With r2SCAN+rVV10, we obtain for the (010) surface of monoclinic Ag₂MnCr₂S₆ (silver manganese chromium sulfide) in C2/m, no. 12 (film 15.4 angstroms in thickness) a magnetic moment of 0.82 μ_B/atom.